First-principles data

Compound; Space group; Theory; Average atomic basin volume of lithium from Bader analysis [Å^3]; Average atomic basin volume of gallium from Bader analysis [Å^3]; Average atomic basin volume of oxygen from Bader analysis [Å^3]; Average atomic basin volume of sulfur from Bader analysis [Å^3]
orthorhombic LiGaOS; Pmc2_1; DFT-r2SCAN; 3.6; 10.3; 17.0; 31.1